## tetragonal AlAgO2 (space group I-42d), gap: HSE06, wavelength: 532, thickness: 500
r2SCAN with independent particles and HSE06's gap, at long wavelengths results
independent-particle refractive index in the long-wavelength limit: 1.89
IPA birefringence Δn(0) in the static limit: 0.011

## orthorhombic W2O5Cl2 (space group Cmm2), gap: own, wavelength: 589, thickness: 500
r2SCAN+U+rVV10 with independent particles and r2SCAN+U+rVV10's gap, at long wavelengths results
independent-particle refractive index in the long-wavelength limit: 2.33
IPA birefringence Δn(0) in the static limit: 0.391

## NbI2Cl3 (space group P21), gap: HSE06, wavelength: 589, thickness: 500
r2SCAN+rVV10 with independent particles and HSE06's gap, at long wavelengths results
independent-particle refractive index in the long-wavelength limit: 2.25
IPA birefringence Δn(0) in the static limit: 0.198

## TeSe (space group P3221), gap: HSE06, wavelength: 589, thickness: 500
r2SCAN+D4 with independent particles and HSE06's gap, at long wavelengths results
independent-particle refractive index in the long-wavelength limit: 3.80
IPA birefringence Δn(0) in the static limit: 0.645
expt.: TeSe (phase not stated): refractive index = 2.8 (film, at 550 nm)

## orthorhombic AuRbS (space group Cmcm), gap: HSE06, wavelength: 589, thickness: 500
r2SCAN with independent particles and HSE06's gap, at long wavelengths results
independent-particle refractive index in the long-wavelength limit: 2.15
IPA birefringence Δn(0) in the static limit: 0.378

## orthorhombic HgBa2As2 (space group Pmmn), gap: HSE06, wavelength: 1310, thickness: 500
r2SCAN with independent particles and HSE06's gap, at long wavelengths results
independent-particle refractive index in the long-wavelength limit: 3.34
IPA birefringence Δn(0) in the static limit: 0.907

## IrSi3As3 (space group Cm), gap: HSE06, wavelength: 589, thickness: 500
r2SCAN+rVV10 with independent particles and HSE06's gap, at long wavelengths results
independent-particle refractive index in the long-wavelength limit: 3.75
IPA birefringence Δn(0) in the static limit: 0.243

## Cs2NaSb (space group P63/mmc), gap: own, wavelength: 589, thickness: 500
r2SCAN with independent particles and r2SCAN's gap, at long wavelengths results
independent-particle refractive index in the long-wavelength limit: 2.64
IPA birefringence Δn(0) in the static limit: 0.103

## monoclinic Sn2OF2 (space group C2/m), gap: G0W0, wavelength: 589, thickness: 500
r2SCAN with independent particles and G0W0's gap, at long wavelengths results
independent-particle refractive index in the long-wavelength limit: 1.94
IPA birefringence Δn(0) in the static limit: 0.131

## Ca2SnO4 (space group Pbam), gap: HSE06, wavelength: 589, thickness: 500
r2SCAN with independent particles and HSE06's gap, at long wavelengths results
independent-particle refractive index in the long-wavelength limit: 1.87
IPA birefringence Δn(0) in the static limit: 0.034

## KOCN (space group R-3m), gap: HSE06, wavelength: 532, thickness: 500
r2SCAN with independent particles and HSE06's gap, at long wavelengths results
independent-particle refractive index in the long-wavelength limit: 1.48
IPA birefringence Δn(0) in the static limit: 0.324

## rhombohedral Pb5Ba3S8 (space group R3m), gap: own, wavelength: 589, thickness: 500
r2SCAN+rVV10 with independent particles and r2SCAN+rVV10's gap, at long wavelengths results
independent-particle refractive index in the long-wavelength limit: 2.87
IPA birefringence Δn(0) in the static limit: 0.055

## tetragonal SrTl2Cl4 (space group I4/mmm), gap: HSE06, wavelength: 589, thickness: 500
r2SCAN+rVV10 with independent particles and HSE06's gap, at long wavelengths results
independent-particle refractive index in the long-wavelength limit: 2.00
IPA birefringence Δn(0) in the static limit: 0.020

## orthorhombic CaBaSi (space group Pnma), gap: own, wavelength: 589, thickness: 500
r2SCAN with independent particles and LAK's gap, at long wavelengths results
independent-particle refractive index in the long-wavelength limit: 3.74
IPA birefringence Δn(0) in the static limit: 0.127

## rutile SnO2 (space group P4_2/mnm), gap: HSE06, wavelength: 589, thickness: 500
r2SCAN with independent particles and HSE06's gap, at long wavelengths results
independent-particle refractive index in the long-wavelength limit: 1.94
IPA birefringence Δn(0) in the static limit: 0.079
expt.: refractive index = 2.04 (cassiterite, at 589 nm, mean over polarisations), size of the birefringence = 0.1 (cassiterite, single crystal, natural gem)

## orthorhombic InMgCl3 (space group Pnma), gap: G0W0, wavelength: 230, thickness: 500
r2SCAN+rVV10 with independent particles and G0W0's gap, at long wavelengths results
independent-particle refractive index in the long-wavelength limit: 1.93
IPA birefringence Δn(0) in the static limit: 0.084